Computed values

Q: What does HSE06 ΔSCF give for an added Na atom (bonded to 6 O at 2.37 to 2.73 Å; 2.9 Å into the amorphous SiO2 from the interface) at interstitial Na (charge +1; 2.9 Å into the amorphous SiO2 from the interface) in a stack of SiO2 film on Si3N4 (remark: atoms' shifts narrowly missed their lab check; one small model of the interface)?
A: The Na 1s binding energy relative to gas-phase NaCl (solid referenced to the valence band maximum of amorphous Si3N4, gas to the vacuum level) is -7.88 eV.